{"compound": "Mg₃CdIn₂Bi₂", "space_group": "Fmmm", "method": "PBEsol", "computed band gap E_g [eV]": 0.00}